Calculated properties

Ti$_2$Nb$_3$N$_5$ (No. 187), biaxial ε$_∥$ = +0.8%, (0001) plane by DFT (LDA) -> density of states within about 0.2 eV of the Fermi energy 0.494 states/eV per atom, strain energy 2.791 meV/atom, average in-plane stress (tensile positive) 5.785 GPa
Sc$_3$BTl (No. 221) by DFT (LDA) -> density of states within about 0.2 eV of the Fermi energy 0.877 states/eV per atom, modulus of rigidity (Hill average) 58.20 GPa, isotropic Young's modulus in the Voigt–Reuss–Hill (VRH) scheme 142.5 GPa, c$_{11}$ 173.1 GPa, c$_{12}$ 42.61 GPa, c$_{44}$ 53.92 GPa
AsNbTe$_4$, sheet by DFT-PBEsol -> formation energy per atom 0.0 eV atom⁻¹
CuZn$_2$GaSe$_4$ (No. 160), biaxial ε$_∥$ = +2%, (0001) plane by DFT-r2SCAN -> density of states within about 0.2 eV of the Fermi energy 0.250 states/eV per atom, strain energy 7.181 meV/atom, average in-plane stress (tensile positive) 2.447 GPa